Computed values

Calculations on In1 N1 Ti2 (P6₃/mmc, no. 194) with HISS yield an average DOS within approximately ±0.4 eV of the Fermi level of 0.321 states/eV per atom.

With r2SCAN meta-GGA, we obtain for the neutral point defect V_N (site 2 of 3) in As1 Ga6 N3 P2 (Pm, no. 6) (24-atom simulation cell) an average DOS within approximately ±0.4 eV of the Fermi level of 0.109 states/eV per atom.